* Hf1 N3 Nb1 Zr1 (P3m1): HSE03 computed band gap 0.00 eV
* Ga2SbN2As (P3m1): LDA density of states N(E) averaged over approximately EF ± 0.2 eV 0.153 states/eV per atom
* ordered LiCl₀.₅I₀.₅ (I-42d), under biaxial strain of +3% in the (001) plane, other dimensions fixed: PET-OMat-S+D3(BJ) (machine-learned potential) strain energy per atom 6.071 meV atom⁻¹, half-trace of the in-plane stress tensor (compression negative) 1.242 GPa
* Al2 K1 Rb1 S4 (Pm): r2SCAN computed band gap 3.76 eV
* Ag2 Ba1 S2 Se2 Si1 (Fmm2): PBEsol hole effective mass (harmonic mean over directions) 0.429 m0, highest zone-center phonon frequency of the computed cell 509.0 1/cm
* Ba2 Cu1 Hg1 (R3m): MACE-MPA-0 (machine-learned potential) (remark: without LO-TO splitting) highest optical phonon frequency at Γ 107 1/cm
* magnesium aluminate spinel (Fd-3m), (111)-plane biaxial strain: -0.8%: r2SCAN computed band gap 6.31 eV
* Y3B2 (R-3m): rVV10 V/N 23.0 Å3/atom
* Al3 Ru4 W1 (I4/mmm): HSE06 density of states N(E) averaged over approximately EF ± 0.2 eV 0.203 states/eV per atom, shear modulus (VRH average) 145.2 GPa, modulus of elasticity (Hill average) 367.5 GPa, elastic stiffness constant C11 461.9 GPa, elastic stiffness constant C12 168.1 GPa, elastic stiffness constant C13 156.2 GPa
* I6 Mg1 Pb2 (C2/m), -1.5% [010] uniaxial strain: HSE12s computed band gap 3.09 eV
* LiMgInO3 (Imm2): MACE-MPA-0+D3(BJ) (machine-learned potential) V/N 10.3 Å3/atom
* TaIrCoAl (R3m): PBEsol largest atomic spin magnetic moment 1.287 Bohr magnetons